Calculated properties

An In atom (bonded to 5 O; 2.53 Å from the defect) at interstitial H (charge -1; as a hydroxyl; nearest metals In at 2.5 Å, In at 2.6 Å, In at 2.8 Å, Zn at 2.8 Å and Ga at 3.0 Å) in amorphous 1:1:2 indium-gallium-zinc oxide was studied in LAK on r²SCAN geometries (remark: such values missed their lab check, which had only other elements; a learned potential made the glass; metals trap two of the electrons, and in HSE06 such forms are almost never as stable as charge +1; includes a lasting rearrangement of the glass), where its C_Q(¹¹⁵In) equals 173 MHz.
An In atom (bonded to 6 O at 2.15 to 2.24 Å) in amorphous form of InGaZnO₄ (undefected host, quenched structure no. 1) was studied in r²SCAN with semicore states (remark: such values missed their lab check, which had only other elements; a learned potential made the glass), where its C_Q(¹¹⁵In) equals -142 MHz.
Within HSE06 on r²SCAN geometries, an In atom (bonded to 6 O; 3.83 Å from the defect) at an O vacancy holding two H (charge 0; as two H on metals; the missing O was bonded to 2 In and 2 Ga; nearest metals Ga at 2.1 Å, In at 2.1 Å, Ga at 2.2 Å, In at 2.5 Å and Ga at 3.3 Å) in amorphous ternary oxide containing indium and gallium in a mole ratio of 3 to 1 (remark: such values missed their lab check, which had only other elements; a learned potential made the glass) is found to have a C_Q(¹¹⁵In) of -46 MHz.
An In atom (bonded to 6 O at 2.07 to 2.24 Å) in amorphous In-Ga-Zn oxide (In:Ga:Zn = 3:1:2) (defect-free, quenched sample 3) was studied in r2SCAN meta-GGA (remark: such values missed their lab check, which had only other elements; a learned potential made the glass), where its C_Q(¹¹⁵In) equals -161 MHz and its ηQ equals 0.76.
An In atom (bonded to 6 O; 2.54 Å from the defect) at interstitial H (charge -1; as a hydroxyl; nearest metals Ga at 2.4 Å, Zn at 2.5 Å, Zn at 2.5 Å, In at 2.5 Å and Zn at 2.6 Å) in amorphous 2:1:3 indium-gallium-zinc oxide was studied in LAK on r²SCAN geometries (remark: such values missed their lab check, which had only other elements; a learned potential made the glass; it may ionize in a larger cell; metals trap two of the electrons, and in HSE06 such forms are almost never as stable as charge +1; includes a lasting rearrangement of the glass), where its C_Q(¹¹⁵In) equals 167 MHz.
Within LAK on r²SCAN geometries, an In atom (with a share of the trapped electrons; neighbours O at 2.08, 2.09, 2.24 and 2.29 Å; nearest metal Zn at 2.58 Å; 1.68 Å from the defect) at an O vacancy (charge 0; the missing O was bonded to 3 In and 1 Zn; nearest metals In at 1.7 Å, Zn at 1.8 Å, In at 2.2 Å, In at 3.0 Å and In at 3.3 Å) in amorphous ternary oxide containing indium and zinc in a mole ratio of 2 to 1 (remark: such values missed their lab check, which had only other elements; a learned potential made the glass; it may ionize in a larger cell) is found to have a C_Q(¹¹⁵In) of 212 MHz and a ηQ of 0.12.
Within LAK on r²SCAN geometries, an In atom (bonded to 5 O; 3.72 Å from the defect) at an O vacancy holding two H (charge +2; as one H on metal and a hydroxyl; the missing O was bonded to 1 In and 3 Zn; nearest metals Zn at 1.9 Å, Zn at 1.9 Å, In at 2.4 Å, Zn at 2.5 Å and Zn at 3.0 Å) in amorphous ternary oxide containing indium and zinc in a mole ratio of 1 to 3 (remark: such values missed their lab check, which had only other elements; a learned potential made the glass; the sign means little, as η is near 1) is found to have a C_Q(¹¹⁵In) of 267 MHz.
An In atom (bonded to 5 O at 2.08 to 2.33 Å) in amorphous In-Ga-Zn oxide (In:Ga:Zn = 2:1:1) (defect-free, quenched sample 5) was studied in r2SCAN meta-GGA (remark: such values missed their lab check, which had only other elements; a learned potential made the glass; the sign means little, as η is near 1), where its C_Q(¹¹⁵In) equals -141 MHz and its ηQ equals 0.96.